DFT-r2SCAN predicts that O1 Se2 W1 [P4/mmm] (remark: doubtful: the cell and its end members may not have kept one structure) has an energy of mixing from WO3 and WSe3 in the Pm-3m structure of -38.40 meV/atom.